* θ-Al₂O₃ (space group C2/m), vacant oxygen site (Va_O), lowest-energy configuration for each charge state: DFT-HSE06 (remark: not checked against measurements) lowest of the three principal elastic dipole components, charge +2, Fermi level pinned to the VBM (positive = lattice dilation) -0.9 eV, intermediate principal component of the defect elastic dipole in charge state +2, Fermi energy at the valence-band maximum, positive for a defect that expands the host -0.2 eV, most positive principal value of the elastic dipole tensor for charge state +2, Fermi level pinned at the VBM (positive for an expansive defect) 11.0 eV
* cubic Y2O3 (space group Ia-3, No. 206), Mn substituting for Y, in its lowest form at each charge: DFT-r2SCAN (remark: the supercell may bias an open shell's anisotropy; not checked against measurements) lowest of the three principal elastic dipole components, charge -1, Fermi level pinned to the VBM (positive = lattice dilation) -4.2 eV, intermediate principal component of the defect elastic dipole in charge state -1, Fermi energy at the valence-band maximum, positive for a defect that expands the host -4.2 eV, most positive principal value of the elastic dipole tensor for charge state -1, Fermi level pinned at the VBM (positive for an expansive defect) -0.9 eV
* cubic MgO (space group Fm3̄m), boron interstitial (Bᵢ), at the global minimum of its migration energy profile: DFT-PBEsol (remark: the supercell may bias an open shell's anisotropy; not checked against measurements) lowest of the three principal elastic dipole components, charge -1, Fermi level pinned to the VBM (positive = lattice dilation) 24.2 eV, intermediate principal component of the defect elastic dipole in charge state -1, Fermi energy at the valence-band maximum, positive for a defect that expands the host 24.2 eV, most positive principal value of the elastic dipole tensor for charge state -1, Fermi level pinned at the VBM (positive for an expansive defect) 24.8 eV
* β-Ga₂O₃ (space group C2/m), manganese substituting for gallium (Mn_Ga), lowest-energy configuration for each charge state: DD-r2SCAN (remark: the supercell may bias an open shell's anisotropy; not checked against measurements) minimum principal component of the elastic dipole tensor for q = 0 (positive = expansive) -0.2 eV, intermediate eigenvalue of the elastic dipole tensor in charge state 0 (positive for lattice expansion) 1.1 eV, largest principal value of the elastic dipole tensor in charge state 0 (positive for lattice expansion) 5.3 eV
* monoclinic HfO2 (space group P21/c), interstitial Mo, in its lowest form at each charge: DFT-HSE06 (remark: the supercell may bias an open shell's anisotropy; not checked against measurements) lowest of the three principal elastic dipole components, charge +2, Fermi level pinned to the VBM (positive = lattice dilation) -3.3 eV, intermediate principal component of the defect elastic dipole in charge state +2, Fermi energy at the valence-band maximum, positive for a defect that expands the host 15.6 eV, most positive principal value of the elastic dipole tensor for charge state +2, Fermi level pinned at the VBM (positive for an expansive defect) 22.6 eV
* monoclinic ZrO2 (space group P21/c), interstitial Ru, in the lowest form on its migration path: DFT-r2SCAN (remark: a rival form or path lies close; the supercell may bias an open shell's anisotropy; not checked against measurements) lowest of the three principal elastic dipole components, charge +4, Fermi level pinned to the VBM (positive = lattice dilation) -3.0 eV, intermediate principal component of the defect elastic dipole in charge state +4, Fermi energy at the valence-band maximum, positive for a defect that expands the host 14.9 eV, most positive principal value of the elastic dipole tensor for charge state +4, Fermi level pinned at the VBM (positive for an expansive defect) 27.6 eV
* cubic Cu₂O (space group Pn3̄m), zinc substituting for copper (Zn_Cu), lowest-energy configuration for each charge state: DD-r2SCAN (remark: the supercell may bias an open shell's anisotropy; not checked against measurements) minimum principal component of the elastic dipole tensor for q = 0 (positive = expansive) 0.9 eV, intermediate eigenvalue of the elastic dipole tensor in charge state 0 (positive for lattice expansion) 1.7 eV, largest principal value of the elastic dipole tensor in charge state 0 (positive for lattice expansion) 2.8 eV
* cubic GaP, gallium–phosphorus divacancy (Va_Ga–Va_P), lowest-energy configuration for each charge state: DFT-HSE06 (remark: not checked against measurements) lowest of the three principal elastic dipole components, charge +1, Fermi level pinned to the VBM (positive = lattice dilation) 0.3 eV, intermediate principal component of the defect elastic dipole in charge state +1, Fermi energy at the valence-band maximum, positive for a defect that expands the host 2.0 eV, most positive principal value of the elastic dipole tensor for charge state +1, Fermi level pinned at the VBM (positive for an expansive defect) 6.0 eV
* alpha-quartz SiO₂ (space group P3₂21), complex formed by an oxygen interstitial and an oxygen interstitial (Oᵢ–Oᵢ), lowest-energy configuration for each charge state: HSEsol (remark: not checked against measurements) lowest of the three principal elastic dipole components, charge -2, Fermi level pinned to the VBM (positive = lattice dilation) 0.7 eV, intermediate principal component of the defect elastic dipole in charge state -2, Fermi energy at the valence-band maximum, positive for a defect that expands the host 8.2 eV, most positive principal value of the elastic dipole tensor for charge state -2, Fermi level pinned at the VBM (positive for an expansive defect) 12.6 eV
* 4H-SiC, phosphorus interstitial (Pᵢ), at the global minimum of its migration energy profile: DFT-HSE06 (remark: a rival form or path lies close; not checked against measurements) lowest of the three principal elastic dipole components, charge +3, Fermi level pinned to the VBM (positive = lattice dilation) 26.9 eV, intermediate principal component of the defect elastic dipole in charge state +3, Fermi energy at the valence-band maximum, positive for a defect that expands the host 33.1 eV, most positive principal value of the elastic dipole tensor for charge state +3, Fermi level pinned at the VBM (positive for an expansive defect) 43.9 eV
* 2H-AlN, zirconium substituting for aluminum (Zr_Al), lowest-energy configuration for each charge state: DD-r2SCAN (remark: not checked against measurements) lowest of the three principal elastic dipole components, charge +1, Fermi level pinned to the VBM (positive = lattice dilation) 10.4 eV, intermediate principal component of the defect elastic dipole in charge state +1, Fermi energy at the valence-band maximum, positive for a defect that expands the host 10.4 eV, most positive principal value of the elastic dipole tensor for charge state +1, Fermi level pinned at the VBM (positive for an expansive defect) 13.7 eV
* MnP-type NiSi (space group Pnma), Zn on Ni's site next to a vacancy of Ni, in the lowest form on its migration path: DFT-r2SCAN (remark: a rival form or path lies close; not checked against measurements) lowest eigenvalue of the elastic dipole tensor (positive for lattice expansion) -0.8 eV, middle principal value of the elastic dipole tensor P_ij (positive = expands the crystal) 1.0 eV, largest principal value of the elastic dipole tensor (positive for lattice expansion) 3.2 eV